Computed values

Q: What does ωB97M-V//ωB97X-D3(BJ) give for gaseous WF3(OH) (name: trifluoro(hydroxo)tungsten)?
A: The ΔE for cation relaxation from the neutral equilibrium structure is -0.86 eV and the anion relaxation energy (E_relaxed − E_neutral geometry) is -0.70 eV.

Task: estimate the HSE06-D3(BJ)//r2SCAN+rVV10 result for the reaction H* + H* → H2(g) (recombinative desorption) at the two atoms of one dimer (Si-H and Ge-H) on otherwise adsorbate-free Si0.75Ge0.25(001) 2×1 surface, epitaxially strained to Si (−1.0%) (lateral cell area of 2.36 nm²) (remark: not checked against measurements; one random arrangement of the alloy; other bonds change too; the surface rearranged as it relaxed).
Answer: reaction energy to the separated products 1.55 eV, reaction energy to the adsorbed products, before desorption 1.45 eV and desorption energy of the gas-phase product 0.11 eV

Task: estimate the RPBE//rev-vdW-DF2 result for cyclo[CH2CH2CH2CH2CH]* → cyclo[CH2CH2CH2CHCH]* + H* on Mo(111) (remark: not checked against measurements).
Answer: ΔE_rxn (species adsorbed separately) -0.36 eV

Task: estimate the PBEsol result for AlN (wurtzite), Mg content 25% and Ta content 12.5% of cation sites (fully relaxed Al30Mg12Ta6N48 supercell, one special quasi-random structure) (remark: the same calculation in r2SCAN+rVV10 missed its lab check).
Answer: squared thickness-mode coupling factor k_t² 17.1 %

Task: estimate the r2SCAN-D4//ωB97X-D3(BJ) (ωB97X-V for some structures) result for the reactant complex of the gas-phase oxidative addition MoCp(CO)(NO) + SiH2Cl2 → Mo(SiH2Cl)CpCl(CO)(NO) (singlet spin state) (remark: not checked against measurements).
Answer: 298 K enthalpy referenced to the isolated reactants -176.5 kJ/mol

Q: What does optB88-vdW//rev-vdW-DF2 give for the reaction Ru(cyclo[CH2CHCHCHCHCH])(C6H6)* → Ru(C6H6)* + cyclo[CH2CHCHCHCHCH]* on Ru(0001) (remark: this method puts whole depositions too far uphill)?
A: The ΔE_rxn (species adsorbed separately) is -0.67 eV.

Q: What does DD-PBE0 give for N on O's site in amorphous In-Ga-Zn oxide (In:Ga:Zn = 3:2:1) (at an O site originally bonded to Ga at 1.85 Å, Ga at 1.97 Å, In at 2.25 Å, In at 2.63 Å) (remark: a learned potential made the glass; not checked against measurements, and a related check on crystals missed; a single hole may be bound too weakly; one site in one model)?
A: The (+1/0) charge transition level below the CBM is 1.65 eV and the (+1/0) charge transition level above the VBM is 1.70 eV.

Task: estimate the r2SCAN+rVV10 result for rutile TiO2 with 2 O replaced by N, plus 1 O vacancy, per 8 formula units (most stable arrangement identified, unstressed, Imm2 (No. 44)) (remark: not checked against measurements).
Answer: average bond length at the Ti sites 1.941 Å, shortest Ti–ligand distance 1.750 Å, Ti-site ECoN 5.4, largest deviation of Ti from its ideal lattice site 0.41 Å, largest deviation of O from its ideal lattice site 0.08 Å and largest deviation of N from its ideal lattice site 0.19 Å

Q: What does ωB97X-D3(BJ) give for gaseous TaO2I (name: iododioxotantalum)?
A: The distance from the tantalum centre to a ligand oxygen atom is 1.721 Å, the Ta–I distance is 2.643 Å, the angle I-Ta-O is 113 ° and the O–Ta–O valence angle is 108 °.

Q: What does r2SCAN with HSE06 band edges give for As on Sc's site in cubic Sc2O3 (space group Ia-3) (on the 8a site with 6 O neighbours at a mean 2.12 Å) (remark: such peaks were too low in GaN)?
A: The photoluminescence peak energy for radiative recombination of a conduction-band electron with the defect in charge state +1 is 2.02 eV.

Task: estimate the PBEsol + Landauer transport result for interstitial F atom at the asymmetric Σ75 interface joining (3 -4 0) and (2 -11 10) faces of fcc Cu grains, 52.2° misorientation (rank 57 among 62 sites, lowest MLIP energy first, solute density 1.04 nm⁻²) (remark: the same calculation in r2SCAN missed its lab check on pure metals' clean boundaries; it moved off that site as it relaxed).
Answer: RA_doped − RA_clean 0.057 fΩ m², AR 0.252 fΩ m², R̄ 22.7 % and Landauer–Büttiker conductance per unit area 0.9032 ×10¹⁵ S/m²

Task: estimate the r2SCAN+rVV10 result for adsorption structure of Co(CO)3(NO) on bare, non-hydroxylated α-Al2O3(0001) (not dissociated, surface concentration 0.73E14 cm-2) (remark: a bond of the surface opens).
Answer: shortest O(adsorbate)-Al(surface) bond length 1.82 Å, shortest C(adsorbate)-O(surface) bond length 1.33 Å, largest change in C-O bond length on adsorption 0.144 Å, largest change in Co-C bond length on adsorption 0.122 Å and largest change in N-O bond length on adsorption 0.059 Å

Task: estimate the transition-state theory on r2SCAN+rVV10 result for the reaction [C2H3O2]* + HfCl4 → Cl* + [C2H3O2]HfCl3* at a full inhibitor layer of acetic acid (bound by AcOH + OH* → C2H3O2* + H2O; 5.6 per nm²), less one molecule per cell, on Cu2O(100) with 5.6 bridging OH/nm² (model of native copper oxide) (supercell area 1.43 nm², p_gas = 10 Pa) (remark: not checked against measurements; the product can fall back, so it assumes a further step that takes 1 s; with estimated vibrations).
Answer: log10(r_net / s⁻¹) per site at 150 °C, competing reactions neglected -4.7, log10(r_net / s⁻¹) per site at 250 °C, competing reactions neglected -3.8 and log10(r_net / s⁻¹) per site at 350 °C, competing reactions neglected -3.2

Q: What does r2SCAN ΔSCF on r2SCAN+rVV10 geometries give for a Cl atom (bonded to Si of the surface) of reacted Si2Cl6 (split into Cl5Si2 (on O) and Cl (on Si)) on dried amorphous SiO2, with strained, exposed Si and 1.4 free OH per nm² (coverage 0.69 per nm²) (remark: its lab check passed, but had no case like this; one small patch, and a learned potential made the glass; the surface is metastable, as it has a lower form; other products may be lower)?
A: The Cl 2p3/2 XPS binding energy referred to the vacuum level of the surface before adsorption and calibrated to a single measured peak is 205.92 eV.

Q: What does PBEsol on HSE06 geometries give for V_Ga in wurtzite gallium nitride (charge 0, spin 3/2, about C3v symmetry, nucleus: Ga with 4 N at 1.92 to 1.95 Å, 1.92 Å from the atom with the most spin, mean of 3 alike) (remark: the isotropic part lacks core polarization)?
A: The isotropic hyperfine parameter a(⁶⁹Ga) is -25.8 MHz and the ⁶⁹Ga anisotropic hyperfine parameter b (A∥ = a + 2b) is 1.11 MHz.

Q: What does HSE06 give for Au on Si's site next to In on Si's site in diamond cubic Si (space group Fd-3m) (net spin 1 μB at charge -1 and 0 μB at charge -2)?
A: The offset ΔQ of the potential energy curve minima for charge states -1 and -2 is 2.43 amu^½ Å and the maximum atomic displacement between charge states -1 and -2 is 0.12 Å.

Task: estimate the HSE06 on r2SCAN geometries result for an O atom (bonded to 3 In and 1 Ga at 1.97 to 2.26 Å) in amorphous In-Ga-Zn oxide (In:Ga:Zn = 10:1:1) (defect-free, quenched sample 3) (remark: such values missed their lab check; a learned potential made the glass).
Answer: ¹⁷O C_Q 1.61 MHz

Task: estimate the optB88-vdW//rev-vdW-DF2 result for SiH2I2(ads) on NiSi(111) with Ni/Si termination (remark: the same calculation in rev-vdW-DF2 missed its lab check; some starts fell apart, so it may be short-lived).
Answer: surface binding energy of the adsorbate, Eb (negative if bound) -0.75 eV and reaction energy to form it from the gases HI, SiH4 and H2 -2.12 eV

Task: estimate the B3LYP-D4/C-PCM with 12 explicit outer waters result for aqueous [Ru(C3H4N2)(H2O)5]²⁺ (octahedral, singlet, ligand bound by 1 ring N, protonated at ring N; ligand, in any protonation state: imidazole).
Answer: average Ru–N bond distance to the ligand ring 2.036 Å, average Ru–O distance to the coordinated water molecules 2.165 Å, number of hydrogen bonds accepted from the solute by outer-shell water molecules 11 and count of accepted hydrogen bonds from outer-sphere water 3

Q: What does BEEF-vdW on rev-vdW-DF2 geometries give for an ordered monolayer of the carboxylic acid C19H38O2 (R-COOH → RCOO* + ½ H2, R = octadecyl) on Ta(110) (clean surface) (remark: this kind of calculation missed its lab check; at one density or more, a carboxylate has bent over, and binds through its carbon too)?
A: The packing density with the lowest energy per molecule among 3.72, 4.35 and 5.21 is 4.35 molecules/nm².

Q: What does a collision-limit estimate on PBE0-D3(BJ) give for the gas-phase reaction Ru(allyl)2(cod) → Ru(allyl)(cod) + allyl (cod: 1,5-cyclooctadiene) (remark: not checked against measurements)?
A: The upper-limit estimate of log10(k∞ / s⁻¹) at T = 200 °C is -3.5, the upper-limit estimate of log10(k∞ / s⁻¹) at T = 300 °C is 0.9 and the upper-limit estimate of log10(k∞ / s⁻¹) at T = 400 °C is 3.9.

Q: What does HSE06//r2SCAN+rVV10 give for the reaction O(surface) + 2 HCl(g) → 2 Cl(surface) + H2O(g) on surface of amorphous InGaZnO4, initially clean, on which O atoms at an areal density of 6.0 nm⁻² have each been replaced with 2 Cl (A = 1.16 nm² per surface cell) (remark: not checked against measurements; a rebuilt layer, which a real surface needn't reach; one patch of a glass that a learned potential made)?
A: The mean reaction energy between zero coverage and this coverage is -1.86 eV and the avg. reaction energy, initial coverage 3.4 nm⁻², final coverage as stated is -1.43 eV.

Q: What does LAK on r2SCAN geometries give for an O atom (neighbours Ga at 1.84 Å (which has 3 O), Zn at 2.03 Å (4 O), Zn at 2.11 Å (4 O), In at 2.32 Å (5 O); 2.86 Å from the defect) at an O vacancy (charge +1; the missing O was bonded to 2 In, 1 Ga and 1 Zn; nearest metals Ga at 2.1 Å, In at 2.2 Å, In at 2.5 Å, Zn at 2.5 Å and In at 3.5 Å) in a-In–Ga–Zn–O with cation ratio In:Ga:Zn = 5:1:3 (remark: not checked against measurements; a learned potential made the glass; the structure isn't a minimum in HSE06; it may ionize in a larger cell; this form is never the stable one in HSE06)?
A: The contact hyperfine parameter for O-17 is -67.0 MHz, the ¹⁷O hyperfine principal value (smallest in magnitude) is -57.0 MHz, the intermediate-magnitude principal component of the oxygen-17 hyperfine interaction is -57.1 MHz and the ¹⁷O HFC tensor principal value of greatest magnitude is -86.8 MHz.

Q: What does HSE06 give for O vacancy decorated with 2 H atoms near the amorphous Al2O3/amorphous InGa3Zn2O8 interface (in the amorphous InGa3Zn2O8, 4.9 Å away from interface 1) (remark: one site in one model; the passivant doesn't stay bonded at the defect)?
A: The total spin magnetization in charge state +4 is 0.00 μB.

Task: estimate the r2SCAN result for a Zn atom (bonded to 5 O; 3.61 Å from the defect) at an O vacancy (charge +2; the missing O was bonded to 2 Ga and 1 Zn; nearest metals Ga at 2.3 Å, Zn at 2.7 Å, Ga at 3.2 Å, Ga at 3.4 Å and Zn at 3.5 Å) in a-In–Ga–Zn–O with cation ratio In:Ga:Zn = 1:3:2 (remark: such values missed their lab check; a learned potential made the glass).
Answer: nuclear quadrupole coupling constant C_Q of ⁶⁷Zn 5.2 MHz and quadrupolar asymmetry parameter ηQ 0.84

Task: estimate the HSE06-D3(BJ)//r2SCAN+rVV10 result for the reaction [C2H2N3]* + HfCp(NMe2)3 → NMe2* + [C2H2N3]Hf(C5H5)(NMe2)2 (HfCp(NMe2)3 = (cyclopentadienyl)tris(dimethylamido)hafnium) at a full inhibitor layer of 1,2,4-triazole (bound by triazole + NH2* → C2H2N3* + NH3; 3.4 per nm²) on a-Si3N4 with 4.3 NH2/nm² and 4.3 NH/nm² (slab cell with a surface area of 1.16 nm²) (remark: not checked against measurements; its edge-sharing tetrahedra may be unusually reactive; one patch of a glass that a learned potential made; the separated products may be too high; the slab has a lower form).
Answer: overall energy change of reaction from isolated reactants to isolated products -0.85 eV

Q: What does ωB97X-D3(BJ) give for the ligand-exchange pathway from MoI4 + AlH(CH3)2 to MoHI3 + Al(CH3)2I in the gas phase?
A: The Mo–I interatomic distance for the bond that reacts in the first reactant is 2.53 Å, the Mayer bond order in reactant 1 of the Mo–I bond involved in the reaction is 1.28, the net charge on the Mo atom in reactant 1 by Hirshfeld partitioning is 0.34 e, the reacting Al-H bond distance in reactant 2 is 1.59 Å, the Al-H Mayer BO (reacting bond, reactant 2) is 0.94 and the Hirshfeld charge on Al in the second reactant is 0.55 e.

Task: estimate the r2SCAN+rVV10 on rescaled r2SCAN geometries result for O migration by the interstitial mechanism in CoSi (space group P213) (remark: not checked against measurements).
Answer: 3D migration energy barrier Em without zero-point correction 1.08 eV and energy barrier to diffusion in 3D with zero-point vibrational energy from r2SCAN 1.04 eV

Task: estimate the BEEF-vdW on rev-vdW-DF2 geometries result for an ordered monolayer of the thiol C18H38S (R-SH → RS* + ½ H2, R = octadecyl) on Au(111) (clean surface) (3.92 molecules/nm², 2 per cell) (remark: this kind of calculation missed its lab check; without the metal adatoms that real thiolates bind; such changes were mostly too negative; without the herringbone reconstruction).
Answer: work function shift ΔΦ on coating -1.25 eV

Q: What does CCSD(T)//ωB97X-D3(BJ) give for the gas-phase dissociative ionization e⁻ + SnF(OH)3 → SnF(OH)2 + OH⁺ + 2 e⁻ (remark: not checked against measurements)?
A: The 0 K thermochemical limit for the reaction is 16.77 eV.

Q: What does transition-state theory on optB88-vdW//r2SCAN+rVV10 give for the reaction Hf(OtBu)4 → Hf(OtBu)3* + OtBu* (Hf(OtBu)4 = tetrakis(tert-butoxo)hafnium) at a full inhibitor layer of butylphosphonic acid (bound by BuPO3H2 → PC4H10O3* + ½ H2; 5.4 per nm²), less one molecule per cell, on bare W(110) (1.48 nm² cell, gas at 10 Pa) (remark: not checked against measurements; a surface atom is drawn up, over an unknown barrier; from a constrained structure, not a true saddle; the inhibitors move aside, over an unknown barrier; the reference layer relaxed to a lower form; with estimated vibrations)?
A: The log10(k/s⁻¹) from the adsorbed state at 250 °C is -89.9.

Q: What does HSE06 give for Mg_C in diamond (carbon) (charge -1, spin 1/2, about C3v symmetry, nucleus: C with 3 C at 1.48 to 1.49 Å and 1 Mg at 1.88 Å, with the most spin)?
A: The smallest-magnitude principal component of the carbon-13 HFC tensor is 15.2 MHz, the ¹³C hyperfine principal value A2 (intermediate in magnitude) is 15.2 MHz, the largest-magnitude principal component of the carbon-13 HFC tensor is 208 MHz and the core spin-polarisation contribution to the ¹³C Fermi contact term is -76.5 MHz.